Simulation summary

Compound & Space group & Theory & Result & experiment \\
\hline
sanguite (Cl₃CuK) & - & r2SCAN+rVV10 & density 3.00 g/cm3; decomposition energy ΔE_d (compound minus competing phases) -19 meV per atom; cohesive energy of the solid 3.22 eV atom⁻¹ & density 2.86 g/cm³ (monoclinic) \\
BaCoO₂ & No. 152 & DFT (r2SCAN) & density 5.73 g/cm3; decomposition energy ΔE_d (compound minus competing phases) 13 meV per atom; cohesive energy of the solid 5.12 eV atom⁻¹ & - \\
GaPtSc & No. 62 & DFT (r2SCAN) & density 9.94 g/cm3; decomposition energy ΔE_d (compound minus competing phases) -67 meV per atom; cohesive energy of the solid 5.33 eV atom⁻¹; density of states at the Fermi level 0.43 per eV per atom & - \\
CsPd₂Sb₂ & No. 139 & r2SCAN+rVV10 & density 6.68 g/cm3; decomposition energy ΔE_d (compound minus competing phases) 66 meV per atom; cohesive energy of the solid 3.53 eV atom⁻¹; density of states at the Fermi level 0.47 per eV per atom & - \\
Cs2LiYF6 & Fm-3m & r2SCAN+rVV10 & density 4.76 g/cm3; decomposition energy ΔE_d (compound minus competing phases) 13 meV per atom; cohesive energy of the solid 4.91 eV atom⁻¹ & - \\
BeCoOsTa & No. 216 & DFT (r2SCAN) & density 14.14 g/cm3; cohesive energy of the solid 6.39 eV atom⁻¹; density of states at the Fermi level 0.04 per eV per atom & - \\
fergusonite LuNbO4 & C2/c & DFT (r2SCAN) & density 7.75 g/cm3; decomposition energy ΔE_d (compound minus competing phases) -105 meV per atom; cohesive energy of the solid 7.11 eV atom⁻¹ & - \\
Hg3B4O8 & P-1 & r2SCAN+rVV10 & density 6.72 g/cm3; decomposition energy ΔE_d (compound minus competing phases) 31 meV per atom; cohesive energy of the solid 5.18 eV atom⁻¹ & - \\
MnNi2Al3 & P-3m1 & DFT (r2SCAN) & density 5.55 g/cm3; decomposition energy ΔE_d (compound minus competing phases) 59 meV per atom; cohesive energy of the solid 4.38 eV atom⁻¹; density of states at the Fermi level 0.34 per eV per atom & - \\
barium monoferrite (BaFe₂S₄) & No. 87 & r2SCAN+rVV10 & density 4.02 g/cm3; cohesive energy of the solid 4.65 eV atom⁻¹ & - \\
KLi₂P & No. 166 & r2SCAN+rVV10 & density 1.61 g/cm3; decomposition energy ΔE_d (compound minus competing phases) 5 meV per atom; cohesive energy of the solid 2.58 eV atom⁻¹ & - \\
Li₂SnZn & No. 216 & DFT (r2SCAN) & density 4.87 g/cm3; decomposition energy ΔE_d (compound minus competing phases) -19 meV per atom; cohesive energy of the solid 2.33 eV atom⁻¹; density of states at the Fermi level 0.02 per eV per atom & - \\